Compound  System  Method  E_surf [J/m2]
MnP-type NiGe(1 0 0)  8.0-Å-thick slab  GGA-PBE  1.83